Computed values

formula, space group, system, method, remark, result, observed
Mg5Al2Zn, Amm2, -, PBE, -, density of states N(E) averaged over approximately EF ± 0.4 eV 0.401 states/eV per atom; maximum zone-centre vibrational frequency of the computational cell 295.9 cm-1, -
Cu5 Mg1 S6, "Cm, no. 8", -, PBE, -, lattice constant a 14.05 Å; lattice constant b 3.725 Å; c 8.959 Å; β (conventional cell) 108.0 deg, -
TaNbN2, Pmm2, -, PBEsol, -, bulk elastic modulus 351 GPa, -
Hf1 O4 Si1(110) surface, "F-43m, no. 216", 5.9 Å film, SevenNet-l3i5+D3(BJ) (machine-learned potential), -, γ_surf 0.57 J m-2, -
HfZrN2, Pm, -, LAK, -, density of states N(E) averaged over approximately EF ± 0.4 eV 0.299 states/eV per atom, -
β-Si3N4, P63/m, "neutral Si interstitial, 28-atom cell", PBEsol, -, theoretical largest spacing between adjacent energy levels near the Fermi level 1.828 eV; theoretical energy separation between the highest filled and lowest empty states 0.925 eV, undoped Si3N4 (amorphous): band gap = 5.0 eV (approximate value)
Al1 Ga1 Li2 Te4, "I-4, no. 82", "bromine-on-tellurium substitution, 6.25% Br", PBE, -, lattice constant a 6.386 Å; c 12.11 Å; average distance from the impurity site to the 4 nearest atoms 2.770 Å; ΔV/V (per-atom volumes) 0.605 %, -
As1 Ga6 In6 P2 Sb9, "P1, no. 1", -, r2SCAN, -, mean nearest-neighbour (NN) distance of phosphorus for a coordination number of 4 2.551 Å, -
Bi1 Sb1 Sn1 Te4, "R3m, no. 160", -, rVV10, -, mean atomic volume 34.8 Å³ per atom, -
ordered NiGe0.5Si0.5(010) surface, "Pmc2_1, no. 26", 16.9 Å film, r2SCAN, doubtful: it includes the strain energy of another functional's geometry, γ_surf 2.15 J m-2, -
As4 Ge3, "P-43m, no. 215", -, RPBE, -, VRH shear modulus G 26.93 GPa; modulus of elasticity (Hill average) 66.74 GPa; elastic tensor component C11 71.15 GPa; elastic tensor component C12 28.31 GPa; elastic tensor component C44 31.39 GPa; isotropic Poisson ratio (VRH) 0.239, -
Ge1 Ni4 O8 Si1, "F-43m, no. 216", -, PET-OMat-S (machine-learned potential), -, mean atomic volume 9.9 Å³ per atom, -
Pb1 Th1(11-20) surface, "R-3m, no. 166", 3.5 Å film, r2SCAN, -, density of states N(E) averaged over approximately EF ± 0.2 eV 0.620 states/eV per atom, -
ordered NbAs0.5P0.5, "Cc, no. 9", "neutral phosphorus vacancy (site 1 of 2), 32-atom cell", r2SCAN, -, average outward movement of the atoms coordinating the defect site 0.029 Å; largest displacement of a host atom 0.052 Å, -
L12 Fe3Ge(111) surface, -, 6.2 Å film, PBE, doubtful: it includes the strain energy of another functional's geometry, γ_surf 1.50 J m-2, -
Au1 Bi1 Cu1 Sn1(11-20) surface, "P3m1, no. 156", 4.4 Å film, PBE, -, nearest-neighbor distance averaged over all atoms 2.613 Å; slab thickness between the outermost nuclei 2.736 Å; minimum distance between any two atoms 2.580 Å, -